Ru on the Ni site at the (011) twin boundary in MnP-type NiSi, solute swapped for a Ni atom 2.7 Å from the plane of the boundary, one per 0.66 nm² of boundary area | DFT (r2SCAN) (remark: not checked against measurements) | segregation energy relative to a substitutional site in bulk NiSi (negative = favorable segregation) -0.07 eV